DFT results

Within B2GP-PLYP-D3(BJ)//ωB97X-D3(BJ), the gas-phase dissociation InCl2(dmp) → InCl2 + dmp (dmp: 3-dimethylaminopropyl) (remark: not checked against measurements) is found to have a bond dissociation energy at 0 K of 3.61 eV.

chlorine at the Σ11 [11̄0](332) symmetrical tilt grain boundary in body-centered cubic molybdenum (at interstitial sites, 1.07 atoms nm⁻² of solute) was studied in PBEsol + Landauer transport (remark: the same calculation in r2SCAN missed its lab check on pure metals' clean boundaries; may not be converged), where its specific resistance added to the clean boundary's equals -0.009 fΩ m², its specific resistance equals 0.876 fΩ m², its mean electron reflection probability equals 52.2 % and its Landauer conductance per area equals 0.5959 ×10¹⁵ S/m².

Within LAK ΔSCF on r2SCAN geometries, an In atom (neighbours O at 2.08, 2.08, 2.10, 2.17 and 2.24 Å; nearest metal Zn at 2.89 Å) in amorphous InGaZnO4 (cooled at 3 K/ps) (defect-free, quenched sample 1) (remark: not checked against measurements; a learned potential made the glass) is found to have a core-level In 3d binding-energy shift (relative to its element's mean in the defect-free film) of 0.23 eV.

the reaction Rh(cod)(Cp)* + O* → Rh(cod)* + cyclo[CH(O)CHCHCHCH]* on Rh(111) precovered with 7.6 O per nm² (1.57 nm² cell, cod: 1,5-cyclooctadiene) was studied in harmonic transition-state theory on rev-vdW-DF2 (remark: this method missed its lab check on clean surfaces' barriers; the layer rearranges into a higher form than its reference, and a lower one may exist; the barrier may be too high, as the path starts above the reactants' lowest state; the search may have missed a lower arrangement of the layer; the barrier may be too low, as DFT didn't follow the whole path; the path may rise further; only an estimate, as no saddle converged; may be too fast, as any rise to the separated fragments isn't counted), where its log10 of the forward rate constant in s⁻¹ (200 °C, per site at unit coverages) equals -6.5, its log10 of the forward rate constant in s⁻¹ (300 °C, per site at unit coverages) equals -3.3 and its log10 of the forward rate constant in s⁻¹ (400 °C, per site at unit coverages) equals -1.1.

An Ir interstitial defect (Irᵢ) in diamond cubic Si in Fd3̄m, cubic (total magnetic moment 1 μB for q = 0 and 0 μB for q = -1) was studied in DD-r2SCAN (remark: such values missed their lab check), where its vertical emission energy if radiative (electron capture at charge 0) equals 0.35 eV, its vertical photoionization energy (electron release from charge -1) equals 0.72 eV, its vertical emission energy if radiative (hole capture at charge -1) equals 0.43 eV and its vertical photoionization energy (hole release from charge 0) equals 0.80 eV.

Within HSE06-D3//r2SCAN+rVV10, BH₃ on (2×1) Si₀.₅Ge₀.₅(100) with the dimer dangling bonds saturated by hydrogen, one H per dimer atom (adsorbed as the whole molecule, 0.82 per square nanometre) (remark: not checked against measurements; one random arrangement of the alloy; counts from the monomer, though the vapour can be largely dimers) is found to have an adsorption energy (negative if bound) of -0.95 eV.

Within r2SCAN on r2SCAN+rVV10 geometries, a polar o-phase (Pca21) HfO₂ (110) film with 12 layers of metal ions and vacuum on both sides (polar axis along c, clean surfaces) (remark: not checked against measurements) is found to have a surface energy (mean of both faces) of 1.82 J/m2, an energy relative to the bulk monoclinic (P21/c) phase of 407.9 meV per cation, an energy of the crystal that it was cut from relative to the bulk monoclinic (P21/c) phase of 61.7 meV per cation and a magnitude of the difference between its faces' vacuum levels of 0.01 eV.

Within r2SCAN on r2SCAN+rVV10 geometries, a C atom (in C4H9Cl2HfO; bonded to O and 3 C) of the adsorbed product of the step O-HfCl3* + tBuOH → O-HfCl2(OtBu)* + HCl (earlier: HfCl4 binds at O-H and loses Cl as HCl) on (101) surface of α-cristobalite SiO₂ with a single-silanol density of 4.9 nm⁻² (coverage = 0.61/nm2) (remark: the product may have lower forms) is found to have a Bader charge of C (ground state) of 0.48 e, a Bader charge of C (with the core hole, counting its charge) of -0.58 e and an adsorbate's gain of Bader electrons with the core hole (which overstates the charge transfer) of 0.10.

Within ωB97M-V/SMD//B3LYP-D4, TS3 for HF-assisted Si–N hydrolysis of Si(NH₂)₂F-NHSiH₃ (Si3N4 cluster model) in water (3 further explicit waters, etchant at 1 mol/L, associative path; at this point: 2 H transfers) is found to have a Si-N Wiberg bond order (bond to the leaving group) of 0.80, an intrinsic atomic orbital charge on the central Si of 1.82 e and an intrinsic atomic orbital charge on the leaving N of -1.18 e.

Al vacancy in Ni2Al3 in P-3m1 (site of multiplicity 2 and symmetry 3m.) was studied in PBEsol + dilute-defect thermodynamics (remark: the same calculation in r2SCAN missed its lab check on diffusion in compounds), where its effective (Arrhenius) formation energy at 300 °C (stoichiometric crystal) equals 2.98 eV, its effective (Arrhenius) formation energy at 300 °C (0.2 at.% excess Al) equals 3.20 eV and its effective (Arrhenius) formation energy at 300 °C (0.2 at.% excess Ni) equals 2.63 eV.

Ca on Mg's site in MgO in Fm-3m was studied in r2SCAN (remark: this charge state isn't settled), where its distance from the Ca atom to its nearest neighbour, O (charge +1) equals 2.20 Å and its displacement of the Ca atom from the lattice site (charge +1) equals 0.01 Å.

Within ωB97M-V//PBE0-D3(BJ), the gas-phase reaction Ga(hfac)3 + H2O → Ga(OH)(hfac)2 + Hhfac (hfac: hexafluoroacetylacetonato) (remark: not checked against measurements) is found to have a reaction enthalpy at 298 K of 84.8 kJ/mol, a Gibbs energy of reaction at 298 K and 1 bar of 63 kJ/mol, a Gibbs energy of reaction at 500 K and 1 bar of 47 kJ/mol and a Gibbs energy of reaction at 700 K and 1 bar of 31 kJ/mol.